DFT results

When TiAg (Pm-3m) is calculated with vdW-DF-cx, the calculated Eg is 0.00 eV. When TlInGeCl3I3 (R3m) (-3% (0001) biaxial strain) is calculated with LDA, the strain energy Es is 7.795 meV/atom and the average in-plane stress (tensile positive) is -1.492 GPa. When CoNiAl4 (R-3m) is calculated with GGA-PBE, the ΔEf is -0.38 eV per atom. When W2S3Se (P3m1) is calculated with GGA-PBE, the calculated Eg is 0.82 eV. We ran GGA-PBEsol on MgGd2Ge2 (P4/mbm) (+1% biaxial strain in the (100) plane) and found that its total magnetic moment per atom is 2.83 μB/atom. When a two-dimensional crystal of ZrTiS2Se2 is calculated with HSE (remark: doubtful: the step to a band edge, which was taken from another method's bands, may not hold here), the VBM depth below vacuum is 5.87 eV. We ran GGA-PBE on Mg4PbP2As2 (P4/mmm) and found that its average DOS within approximately ±0.2 eV of the Fermi level is 0.638 states/eV per atom. When Ta2VW3 (Cmmm) is calculated with GGA-PBE, the V/N is 16.2 Å3/atom. We ran GGA-PBE on K2PdF4 (I4/mmm) and found that its ΔEf is -2.08 eV per atom. We ran GGA-PBEsol on LaPt2Zn (P63/mmc) and found that its ρ is 13.41 g/cm^3, its mean nearest-neighbour (NN) spacing is 2.737 Å, its cell parameter a is 5.549 Å, its c lattice constant is 16.56 Å and its average Pt-site bond length (7 nearest neighbors) is 2.705 Å. We ran GFN1-xTB (tight binding) on GeSi2 (P-3m1) (+2% (0001) biaxial strain) and found that its softest optical mode frequency at q = 0 (negative if unstable) is 62.10 cm-1. When CoNi2Al3 (P4/mmm) (+1% (001) biaxial strain) is calculated with EAM (force field), the V/N is 11.6 Å3/atom.